second transition state of water attack on the GaAs model cluster GaCl2(H2O)-AsH2 in aqueous solution (Ga–As cleavage pathway), 3 further explicit waters, in pure water, hydrolysis; at this point: Ga-As breaks | ωB97M-V/SMD//B3LYP-D4 | Wiberg bond index (WBI) for the Ga-As bond to the departing group: 0.25 | IAO charge on the leaving As: 0.21 e